DFT results

Task: estimate the CHGNet 0.3.0+D3(BJ) (machine-learned potential) result for a sheet of WSSe in R3m (1 layer).
Answer: cleavage energy 0.54 J/m²

Q: What does PET-OMAD-S+D3(BJ) (machine-learned potential) give for a 2D sheet of antimony(III) selenide in Pnma (1 monolayer)?
A: The cleavage energy is 0.90 J/m².

Q: What does DFT-LDA give for a 2D sheet of SnSb<sub>2</sub>Te<sub>4</sub> in R-3m (1 monolayer)?
A: The cleavage energy is 0.38 J/m².

Q: What does PET-OMat-S+D3(BJ) (machine-learned potential) give for a 2D sheet of HfSSe in P-3m1 (number of layers: 4)?
A: The cleavage energy is 0.43 J/m².

Q: What does DFT-LDA give for a sheet of graphite (C) in P63/mmc (2 layers)?
A: The cleavage energy is 0.15 J/m².

Q: What does PBE+D3(BJ) give for a 2D sheet of gallium monosulfide in R-3m (1 monolayer)?
A: The cleavage energy is 0.30 J/m².

Task: estimate the rev-vdW-DF2 result for a 2D sheet of NbSSe in R3m (1 monolayer).
Answer: cleavage energy 0.44 J/m²

Q: What does r2SCAN+D3(BJ) give for a 2D sheet of bismuth telluride iodide in P6<sub>3</sub>mc (number of layers: 2)?
A: The cleavage energy is 0.26 J/m².

Task: estimate the vdW-DF2 result for a 2D sheet of rhombohedral boron nitride (number of layers: 4).
Answer: cleavage energy 0.44 J/m²

Task: estimate the r2SCAN+D3(BJ) result for a 2D sheet of lithium gold iodide (LiAuI<sub>4</sub>) in P2<sub>1</sub>/c (1 monolayer).
Answer: cleavage energy 0.23 J/m²

Task: estimate the PBE+D3(BJ) result for a 2D sheet of zirconium molybdenum sulfide (ZrMo<sub>2</sub>S<sub>6</sub>) in Cm (number of layers: 2).
Answer: cleavage energy 0.56 J/m²

Task: estimate the PBE+D3(BJ) result for a 2D sheet of Ga<sub>2</sub>TeSe in P-3m1 (number of layers: 2).
Answer: cleavage energy 0.28 J/m²

Q: What does PBE+D3(BJ) give for a 2D sheet of SnGeSe<sub>4</sub> in P2/m (1 monolayer)?
A: The cleavage energy is 0.38 J/m².

Task: estimate the PBE+D3(BJ) result for a 2D sheet of Ga<sub>4</sub>TeSe<sub>3</sub> in Cm (number of layers: 2).
Answer: cleavage energy 0.31 J/m²

Q: What does PBE+D3(BJ) give for a 2D sheet of 3R-molybdenum(IV) sulfide in R3m (number of layers: 3)?
A: The cleavage energy is 0.55 J/m².

Task: estimate the r2SCAN+D3(BJ) result for a 2D sheet of ZrPtS<sub>2</sub>Se<sub>2</sub> in Pm (number of layers: 2).
Answer: cleavage energy 0.40 J/m²

Q: What does PBE+D3(BJ) give for a sheet of Sb4SSeTe4 in Pm (2 layers)?
A: The cleavage energy is 0.49 J/m².

Task: estimate the PET-OMAD-S+D3(BJ) (machine-learned potential) result for a 2D sheet of W<sub>2</sub>S<sub>3</sub>Se in Cm (1 monolayer).
Answer: cleavage energy 0.91 J/m²

Task: estimate the PET-MAD-S 1.6+D3(BJ) (machine-learned potential) result for a sheet of Bi2Sb2Te5Se in Cm (2 layers).
Answer: cleavage energy 0.37 J/m²

Task: estimate the r2SCAN+D3(BJ) result for a 2D sheet of palladium tantalum selenide (PdTa<sub>2</sub>Se<sub>5</sub>) in Cmcm (number of layers: 2).
Answer: cleavage energy 0.42 J/m²

Q: What does PBE+D3(BJ) give for a 2D sheet of tetragonal silver(I) iodide in P4/nmm (1 monolayer)?
A: The cleavage energy is 0.31 J/m².

Task: estimate the PBE+D3(BJ) result for a 2D sheet of W<sub>2</sub>Mo<sub>2</sub>S<sub>5</sub>Se<sub>3</sub> in Cm (number of layers: 2).
Answer: cleavage energy 0.57 J/m²

Task: estimate the PBE+D3(BJ) result for a 2D sheet of hafnium titanium selenide (Hf<sub>2</sub>TiSe<sub>6</sub>) in C2/m (1 monolayer).
Answer: cleavage energy 0.46 J/m²

Task: estimate the SevenNet-0+D3(BJ) (machine-learned potential) result for a sheet of MoSeTe in R3m (2 layers).
Answer: cleavage energy 0.58 J/m²